Calculated properties

* NH₂/NH-terminated β-Si₃N₄(101̄0) with 4.5 NH₂ nm⁻² and 4.5 NH nm⁻², surface N atom (bonded to 2 H and Si, and to Hf of the adsorbate; donating an H bond to N; level with the adsorbate-free surface's top heavy atom; one of 2 alike) beside intact adsorbed Hf(NMe2)4, adsorbed at a surface density of 0.76 × 10¹⁴ per cm²: r²SCAN ΔSCF on r²SCAN+rVV10 geometries (remark: its lab check passed, but had no case like this) core-level N 1s binding energy (from the vacuum level of the adsorbate-free surface, calibrated to one measured line) 402.31 eV, core-level N 1s binding-energy shift (relative to the substrate's own line) 0.96 eV, initial-state part of the N 1s shift (relative to the substrate's own line) 0.40 eV, final-state (screening) part of the N 1s shift (relative to the substrate's own line) 0.56 eV